First-principles data

[optB88-vdW//rev-vdW-DF2] the reaction CH3OH* → CH2OH* + H* on Ir(211) precovered with 1.6 hfac per nm², 1.82 nm² cell, hfac: hexafluoroacetylacetonate (remark: the same calculation in rev-vdW-DF2 missed its lab check on clean surfaces' barriers; the clean surface's cell may differ in width): transition-state destabilisation relative to the clean surface, both energies referenced to the gas (positive = less stable) = -0.47 eV
[r2SCAN] substitutionally Sn-doped MgZnO2 (Pmc21), Sn_Zn on 3.12% of the Zn sites, 6.6×10²⁰ cm⁻³, ordered alloy, periodic array of neutral dopants, at the undoped r2SCAN lattice, no spin-orbit coupling (remark: not checked against measurements): host-core-aligned shift of the valence band maximum (VBM) with doping = -0.013 eV, unfolded weight at the valence band edge E_v = 95 %, fraction of the valence band edge state on tin = 0.0 %
[binary-encounter-Bethe (BEB) theory on G0W0 levels//ωB97X-D3(BJ)] gaseous TiOBr, name: bromooxotitanium (remark: not checked against measurements): electron-impact ionization rate constant (Maxwellian EEDF, T_e = 2 eV) = 3.9e-16 m³/s, electron-impact ionization rate constant (Maxwellian EEDF, T_e = 3 eV) = 3e-15 m³/s, electron-impact ionization rate constant (Maxwellian EEDF, T_e = 5 eV) = 1.7e-14 m³/s, electron-impact ionization rate constant (Maxwellian EEDF, T_e = 10 eV) = 8e-14 m³/s
[PBEsol (partly with r²SCAN force constants) + T-matrix and Boltzmann transport] elemental silicon-I, aluminum interstitial (Al(i)), charge +2, 1 unpaired electron, no free-carrier scattering, 1e20 defects/cm³ (remark: the same calculation in r2SCAN missed its lab check on dopants that give free carriers; leaves out scattering by the defect's spin or reorientation): lattice thermal conductivity κ_L at 300 K with the defect modeled as a massless force-constant perturbation = 105 W m-1 K-1
[rev-vdW-DF2] reaction SiH2Cl2* → SiHCl2* + H* on Si-terminated MnP-type RhSi(011) (axes b < a < c) precovered with 4.4 PF3 per nm², 1.58 nm² cell (remark: not checked against measurements): Δ_rE for separately adsorbed species = -0.13 eV
[rev-vdW-DF2] Ti_4 on clean GaN(10-10), lowest form found, unreacted with the surface (remark: the same calculation in r2SCAN+rVV10 missed its lab check; rests on an intact structure that is metastable against reacting with the surface; the flat form isn't level): E_form per atom (vs. bulk metal) = 0.53 eV, average energy per atom needed to remove all atoms of the cluster from the surface to vacuum as free atoms = 4.86 eV
[r2SCAN] cubic carborundum (SiC) (No. 216), Ni_Si substitutional defect at a 90° Shockley partial with Si core, Burgers vector 1/6⟨112⟩, line along ⟨110⟩, glide plane (111), core structure: glide set, with the double-period reconstruction, one defect per 12.3 Å of line: nearest-neighbour distance of Ni in the bulk, charge state -1 = 1.98 Å, net charge on the nickel atom from Löwdin population analysis, for the bulk defect with total charge -1 = 1.12 e, Hirshfeld magnetic moment of Ni in the bulk in charge state -1 = 1.56 μB
[rev-vdW-DF2] Ni(Me-amd)2 adsorbed on Al/Ni-terminated NiAl(110) precovered with 1.8 CH3CH(CH2)CH3 per nm², 1.64 nm² cell, Me-amd: N,N'-dimethylacetamidinate: minimum bond length from adsorbed-species nickel to surface aluminum = 2.33 Å, nearest-neighbor distance from adsorbate Ni to surface Ni = 2.35 Å, minimum bond length from adsorbed-species nitrogen to surface aluminum = 1.95 Å, longest C–N bond in the adsorbed species = 1.48 Å, C-C bond length of the adsorbed species = 1.51 Å, longest Ni–N bond in the adsorbed species = 2.23 Å
[LDA on r²SCAN+rVV10 geometries] M-phase (P21/c) HfO2 (001) film with 6 layers of metal ions and vacuum on both sides, 2×1 cell, bare, doped with 1 Ca for Hf and 1 O vacancy per 53 Å² cell, dopants in the second cation layer (remark: the same calculation in r2SCAN+rVV10 missed its lab check; includes a lasting rearrangement of the host; includes a move of the O vacancy to the surface): Ca segregation energy relative to the film centre, negative when favourable = -0.949 eV per Ca
[PBEsol on r²SCAN+rVV10 geometries] shorted MIM capacitor with a wurtzite Al0.67Sc0.33N(0001) dielectric and Mo(110) electrodes, 8 cation planes thick, ordered alloy with zigzag chains of the rarer cation, bcc Mo strained to fit the film, abrupt single-domain model, polarized from bottom to top, with one N vacancy in the outermost layer at the top interface, one per 83 Å², neutral cell (remark: not checked against measurements): uncorrected E_vac relative to N2 at 0 K = 2.92 eV
[PBEsol] hydroxylated (-111)-oriented monoclinic HfO2 surface with 2.3 × 10¹⁴ terminal and 2.3 × 10¹⁴ bridging OH per cm², band of the bend of OH bonded to two Hf (the higher in wavenumber of 2 such; 2 modes per cell) at the reacting site before the step O-H* + SiCl4 → O-SiCl3* + HCl, 1.3 nm² cell (remark: not checked against measurements): surface-normal component of the infrared intensity per cell = 0.7 km/mol
[r²SCAN-D4//ωB97X-D3(BJ)] encounter complex of CoCl2 and CH3OH en route to the oxidative-addition product CoH(CH3O)Cl2 in the gas phase, quartet (remark: not checked against measurements): enthalpy relative to the separated reactants at 298 K = -86.6 kJ/mol
[HSE06] cubic diamond (carbon), vacancy-magnesium pair (V(C)–Mg(C)), charge -2, spin 1, about D3d symmetry, nucleus: C with 4 C at 1.53 to 1.55 Å, 2.42 Å from the atom with the most spin, mean of 12 alike: A_iso(¹³C) = 5.48 MHz, anisotropic ¹³C HFC A_aniso (A∥ = A_iso + 2A_aniso) = 1.17 MHz, integrated spin magnetization in the atom's Voronoi volume = 0.015 electrons, PAW-sphere s spin population of the atom = 0.002 electrons, p contribution to the site's PAW-sphere spin magnetisation = 0.010 electrons
[ωB97M-V/SMD//B3LYP-D4] OH⁻(aq) with N(CH3)4⁺(aq) cleaving the Si-Si bond of Si(OH)-Si at a corner of a ten-atom silicon cluster capped with H modelling a (111) surface, 3 further explicit waters, etchant at 1 mol/L, its parts already together, direct path with no adduct (remark: this method missed its lab check; a lower path may exist): gas-phase electronic contribution to the activation free energy at 25 °C = 63.7 kJ/mol, continuum solvation correction ΔΔG_solv to the free-energy barrier at 25 °C = 8.2 kJ/mol, contribution of the zero-point energy change to the free energy of activation at 25 °C = -9.9 kJ/mol, thermal enthalpy contribution to the Gibbs free energy of activation at 25 °C = -4.7 kJ/mol, contribution of the entropy of activation to ΔG‡ at 25 °C (−TΔS‡) = 10.8 kJ/mol
[r2SCAN] InGaZnO4 (R3m) with Te on 11.1% of the Ga sites (1.4×10²¹ cm⁻³), crystal with Ga and Zn in separate layers, periodic array of neutral dopants, at the undoped r2SCAN lattice, site symmetry m, no spin-orbit coupling (remark: not checked against measurements; another form is close in energy, and other methods may prefer it): host-core-aligned shift of the valence band maximum (VBM) with doping = 0.006 eV, unfolded weight at the valence band edge E_v = 88 %, fraction of the valence band edge state on tellurium = 0.6 %, energy of the minority-spin valence band edge relative to the majority-spin edge = 0.011 eV
[PBEsol] Zn diffusion along the (11-24)[1-100] symmetric tilt grain boundary in hcp Ru (remark: the same calculation in r2SCAN missed its lab check): energy of Zn in the substitutional position above its ground-state configuration there = 0.00 eV, excess energy of the Zn_Ru–V_Ru defect complex over the most favorable Zn state there = 1.48 eV, interstitial or interstitialcy Zn defect energy, with the most stable Zn state there as zero = 0.73 eV